Simulation summary

Calculations on monoclinic AlBN₂ (Cm, #8) with HSE06+BSE yield a binding energy of the lowest Q = 0 exciton of 0.404 eV, a spectral position of the lowest-energy bright exciton of 4.410 eV and an index of refraction at 589 nm (excitons included) of 2.327.